formula	case	functional	remark	IAO atomic charge of oxygen in the electronic ground state [e]
SiO2 on Si(001) under 1.5% biaxial tension	O atom (bonded to 2 Si at 1.59 to 1.65 Å with an angle of 165°; 1.6 Å from the defect's centre; 0.3 Å into the amorphous SiO2 from the interface) at a Si dangling bond (backed by two Si and one O) (charge +1; 1.0 Å into the Si from the interface) in a stack	hybrid DFT (HSE06)	one small model of the interface	-0.86